DFT results

monoclinic ZrO2 (P21/c), Nb on Zr's site next to a vacancy of O, charge 0, spin 1/2, on the O site with 4 Zr at a mean 2.21 Å, about C1 symmetry, nucleus: Zr with 7 O at 2.05 to 2.27 Å, 3.57 Å from the atom with the most spin by DD-PBE0 on HSE06 geometries (remark: not checked against measurements) -> C_Q(⁹¹Zr) -22.5 MHz